First-principles data

[hybrid DFT (HSE06)] PbNiSe2O8 [R-3]: theoretical band gap = 4.94 eV